oxygen interstitial in the subsurface region of W(110), the most weakly bound atom of an adsorbed layer of 5.3 O atoms/nm² (3 per cell), with the others left on the surface, most stable site up to 2.15 Å deep | rev-vdW-DF2 (remark: metastable, as a structure with another adatom moved lies lower) | height of O above the clean surface's top atoms: -0.67 Å | distance from O to the nearest W: 1.97 Å | distance from O to the nearest other O of the layer: 2.71 Å | Bader charge of O: -1.23 e
O/Rh(111), the most weakly bound atom of an adsorbed layer of 14.2 O atoms/nm² (8 per cell), with the others left on the surface, most stable site | rev-vdW-DF2 | height of O above the clean surface's top atoms: 1.30 Å | distance from O to the nearest Rh: 1.96 Å | distance from O to the nearest other O of the layer: 2.74 Å | Bader charge of O: -0.63 e
oxygen interstitial in the subsurface region of Ru(0001), the most weakly bound atom of an adsorbed layer of 15.7 O atoms/nm² (9 per cell), with the others left on the surface, most stable site 2.15 to 4.3 Å deep | rev-vdW-DF2 | height of O above the clean surface's top atoms: -2.64 Å | distance from O to the nearest Ru: 1.89 Å | distance from O to the nearest other O of the layer: 4.40 Å | Bader charge of O: -0.92 e